Computed values

r2SCAN+rVV10 predicts that one Al atom on free-standing monolayer 1T-ZrS2 with two S vacancies, one in each face and as close as they can be (where it lands, in a periodic sheet of 46 atoms) (remark: the spin state depends on the k-mesh) has a HOMO energy relative to the vacuum level on the atom's side of -5.15 eV and a bottom empty electronic level, measured from the vacuum level on the side where the atom sits of -4.99 eV.
r2SCAN+rVV10 gives single Bi atom on freestanding pristine monolayer 1H-WSe2 (where it lands, in a periodic sheet of 81 atoms) a HOMO energy relative to the vacuum level on the atom's side of -5.15 eV and a bottom empty electronic level, measured from the vacuum level on the side where the atom sits of -3.63 eV.